r2SCAN, for the best-conducting or the mean polarisation gives LuTl3 (Pm-3m) (wavelength: 633, thickness: 10) an energy of the lowest plasmon for the best-conducting or the mean polarisation of 11.13 eV. r2SCAN+rVV10, for the best-conducting or the mean polarisation predicts that NiAs-type CuSn (P63/mmc) (wavelength: 633, thickness: 10) has an energy of the lowest plasmon for the best-conducting or the mean polarisation of 14.60 eV. r2SCAN+rVV10, for the best-conducting or the mean polarisation predicts that Pt2W3Ta11Se2 (P4mm) (wavelength: 633, thickness: 10) has an energy of the lowest plasmon for the best-conducting or the mean polarisation of 23.33 eV.